Simulation summary

The (10-10) facet of hexagonal NbNi2 intermetallic in P6_3/mmc (t_film = 12.3 Å) was studied in HSE03, where its WF equals 4.1 eV.
A neutral H interstitial in Ti3TaC2N2 in R-3m (32-atom cell, from the pure elements) was studied in PET-OMAD-S (machine-learned potential), where its defect formation enthalpy ΔHf equals 1.3 eV.
Within HSE06, the (100) surface of Hg2Zn3S4Se in I-4m2 (5.9 Å film) is found to have an electron affinity of 3.9 eV.
Within PET-OMAD-S (machine-learned potential), Sc2InSe in P63/mmc is found to have a bulk elastic modulus of 73 GPa.
Ti2Cu3Al in P63/mmc was studied in r²SCAN, where its formation energy per atom equals -0.3 eV/atom.
The (11-20) surface of In2S3 in R-3c (9.9 Å film) was studied in HSE06, where its theoretical minimum direct band gap equals 1.507 eV. Experiment gives bulk In2S3 (β, I41/amd) a smallest direct gap of 2.03 eV (300 K, optical).
Within HSE06, the (11-20) facet of rhombohedral calcium ruthenium trioxide in R-3c (t_film = 11.0 Å) (remark: doubtful) is found to have an electron affinity of 4.4 eV.
Within LDA, the (010) surface of SnGeBi2Se5 in Cm (11.6 Å film) is found to have an electron affinity of 4.0 eV.